First-principles data

Ni2Cu2LiLa in P-3m1, #164 (+2% (10-10) biaxial strain) was studied in r2SCAN, where its density of states within about 0.2 eV of the Fermi level equals 0.537 states/eV per atom, its energy relative to the unstrained cell equals 4.218 meV/atom and its mean in-plane stress, positive in tension equals 2.277 GPa.